| Compound | Symmetry | Method | Remark | Result |
|---|---|---|---|---|
| Sr<sub>3</sub>Ga<sub>2</sub>Se<sub>6</sub> | I4/mmm, #139 | HSE06 | - | density of states N(E) averaged over approximately E<sub>F</sub> ± 0.4 eV 0.151 states/eV per atom |
| CaMg<sub>2</sub>Y<sub>3</sub>Te<sub>3</sub>Se<sub>3</sub> | Cm, #8 | PBEsol | - | incompressibility 59 GPa |
| Cr<sub>3</sub>Al | Pm-3n, #223 | PBEsol | without LO-TO splitting | ω<sub>max</sub>(Γ) 425 cm⁻¹ |
| half-Heusler ZrCoAs | - | LDA | - | m<sub>e</sub>* 2.27 m₀ |